Calculated properties

- Zr2TaVNb12 (space group Imm2, no. 44): MACE-MPA-0 (machine-learned potential) formation energy 0.05 eV per atom